Calculated properties

Q: What does PET-OMat-S (machine-learned potential) give for SrPt₂In₂ (I4/mmm)?
A: The formation energy is -0.70 eV per atom.

Task: estimate the DFT-r2SCAN result for BaCa₃P₄As₄ (Cm).
Answer: average volume per atom 23.5 Å³ per atom

Q: What does DFT-HSE06 give for SrAlGaB₂O₇ (R3) (biaxially strained by -1.5% in the (0001) plane)?
A: The calculated min. direct gap is 6.152 eV, the strain-induced change in total energy is 3.720 meV/atom and the mean in-plane normal stress in the tension-positive convention is -2.780 GPa.

Task: estimate the SevenNet-l3i5 (machine-learned potential) result for CaCoPH (R3̄m).
Answer: K0 78 GPa

Task: estimate the DFT-HSE06 result for CaAs₂ (C2/m).
Answer: electronic density of states near the Fermi level (within about 0.2 eV) 0.195 states/eV per atom

Task: estimate the DFT-HSE06 result for NiGaGe (P4/nmm) (remark: doubtful: it includes the strain energy of another functional's geometry).
Answer: formation energy -0.27 eV per atom

Task: estimate the optB88-vdW result for ZrPdAl (Imma) (remark: doubtful: a missing or small moment may come from starting with too little spin, or none).
Answer: electronic density of states near the Fermi level (within about 0.4 eV) 0.980 states/eV per atom

Task: estimate the DFT-PBEsol result for Ni₃Sb (I4/mmm).
Answer: electron-phonon resistivity at 300 K 13.3 μΩ-cm

Task: estimate the DFT-r2SCAN result for ZrCu2Zn (Fm-3m).
Answer: formation energy -0.25 eV per atom

Q: What does DFT-PBEsol give for BaSrPd2P2 (P-3m1)?
A: The wavenumber of the lowest-lying optical phonon at the Brillouin zone centre (negative if imaginary) is 72.15 cm⁻¹, the phonon-induced electrical resistivity parallel to the basal plane at 300 K is 24.35 μΩ-cm, the ρph(300 K) along c is 775.4 μΩ-cm, the λ is 0.603 and the electron mean free path (EMFP) at 300 K is 5.675 nm.

Q: What does DFT-r2SCAN give for In₄Ga₂AlAsSb₆ (Cm)?
A: The average volume per atom is 31.4 Å³ per atom.

Q: What does PET-MAD-S 1.6 (machine-learned potential) give for Be2PbS3 (P-3m1)?
A: The formation energy is -0.53 eV per atom.

Q: What does DFT-PBEsol give for LiLuNiSn (F4̄3m) (+2% biaxial (001) strain at constant perpendicular cell length)?
A: The wavenumber of the lowest-lying optical phonon at the Brillouin zone centre (negative if imaginary) is 135.8 cm⁻¹.

Task: estimate the DFT (LDA) result for AgHg₂InSe₄ (I4̄2m) (-3% biaxial (001) strain at constant perpendicular cell length).
Answer: strain-induced change in total energy 21.31 meV/atom and mean in-plane normal stress in the tension-positive convention -4.323 GPa

Q: What does DFT-HSE06 give for Li₄HgSb₂ (R3̄m)?
A: The calculated min. direct gap is 1.493 eV.

Task: estimate the DFT (LDA) result for CsRbTe₂ (Pmc2₁) (remark: doubtful: it relaxed to a cell whose proportions differ from the given one's by over 8%).
Answer: directionally averaged hole effective mass (harmonic mean) 0.456 m_0, Hill shear modulus 7.74 GPa, Young's modulus E in the Hill approximation 20.61 GPa, Γ-point frequency of the computational cell's topmost phonon branch 117.2 cm⁻¹, formation energy referenced to the Pbam phases of CsTe and RbTe 3.829 meV/atom and Poisson's ratio (Voigt–Reuss–Hill average) 0.332

Q: What does SevenNet-0 (machine-learned potential) give for YInSSe (R3m)?
A: The average volume per atom is 27.7 Å³ per atom.

Q: What does DFT-PBEsol give for Sc₄P₃S (Pm3̄m)?
A: The formation energy is -1.73 eV per atom.

Q: What does DD-r2SCANH give for BTe (R3m)?
A: The calculated energy band gap is 2.12 eV.

Task: estimate the DFT-PBEsol result for PbGe3Si2N8 (R3m).
Answer: Hill shear modulus 132.4 GPa, Young's modulus E in the Hill approximation 332.4 GPa, stiffness matrix element C11 444.6 GPa, stiffness matrix element C12 142.4 GPa and stiffness matrix element C13 99.52 GPa

Task: estimate the DFT-PBEsol result for CdCuTeF (P4/nmm).
Answer: electronic density of states near the Fermi level (within about 0.2 eV) 0.268 states/eV per atom, stiffness matrix element C11 104.9 GPa, stiffness matrix element C12 58.31 GPa, stiffness matrix element C13 49.33 GPa, stiffness matrix element C33 82.27 GPa and stiffness matrix element C44 6.65 GPa

Task: estimate the DFT-HSE06 result for HfCr₂SiC₄ (P3m1).
Answer: calculated energy band gap 0.00 eV

Q: What does PBEsol+D3(BJ) give for SrLa₂Se₂F₄ (I4/mmm)?
A: The calculated min. direct gap is 1.231 eV.

Q: What does LDA (VWN) give for IrSiGe (Pmn21) (remark: doubtful: it includes the strain energy of another functional's geometry)?
A: The formation energy referenced to the Pnnm phases of IrGe₂ and IrSi₂ is -11.04 meV/atom.